[TASK] K2LiLuCl6 in Fm-3m: calculated band gap = 7.04 eV
[hybrid DFT (HSE06)] BeP₂O₆ in C2/c: calculated band gap = 7.87 eV